Simulation summary

r2SCAN+rVV10//rev-vdW-DF2 predicts that the reaction N2H4* → 2 NH2* on Pt(111) (remark: the same calculation in rev-vdW-DF2 missed its lab check; only an estimate, as no saddle converged) has an activation barrier relative to the adsorbed reactant of 0.61 eV and a transition-state energy relative to the gas-phase reactant of -1.14 eV.